Q: What does an independent-particle absorption spectrum (r2SCAN, shifted to HSE06's gap) give for Al1 Ga1 Ge2 Te2 in R3m, No. 160 (gap: HSE06, wavelength: 808, thickness: 500)?
A: The theoretical energy of the absorption threshold above the fundamental gap is 0.53 eV, the RI at 808 nm is 3.35 and the birefringence value (Δn) at λ = 808 nm is 0.368.

Q: What does r2SCAN+rVV10 give for Mn1 Ni4 O5 in I4/m, No. 87?
A: The net magnetization is 0.0 μB per atom.

Q: What does r2SCAN+rVV10 give for Br1 Cl5 Rb3 Sb1 in P1, No. 1 (without spin polarization)?
A: The volume per atom is 35 Å³/atom.

Q: What does r2SCAN+rVV10 give for Ba1 La2 Te4 in I-42d, No. 122 (without spin polarization)?
A: The volume per atom is 34 Å³/atom.

Task: estimate the GW (G₀W₀@HSE06) result for Ba3Pt3F16 in P-1.
Answer: theoretical VBM–CBM gap 5.7 eV

Task: estimate the r2SCAN+D4 result for H6 P2 S1 Se1 in P-1, No. 2.
Answer: volume per atom 15 Å³/atom

Q: What does r²SCAN give for Ag1 La1 O1 Se1 in R-3m, No. 166?
A: The net magnetization is 0.0 μB per atom.

Q: What does r²SCAN give for caesium aluminate in Fd-3m, No. 227?
A: The crystallographic density D_x is 4.75 g/cm3, the E_hull (compound itself excluded from the hull) is -162 meV atom⁻¹ and the cohesive energy E_c is 5.26 eV/atom.

Q: What does r²SCAN give for Ir1 Rh4 in P-3m1, No. 164?
A: The heat of formation is 0.0 eV/atom.

Q: What does r²SCAN give for Lu2Sc3Cu5Ge5 in R3m?
A: The heat of formation is -0.7 eV/atom.

Task: estimate the r2SCAN+rVV10 result for barium diazenide in C2/c, No. 15.
Answer: crystallographic density D_x 5.05 g/cm3

Task: estimate the r²SCAN result for Hf9 Os3 Pt1 Si1 in P63/mmc, No. 194.
Answer: volume per atom 19 Å³/atom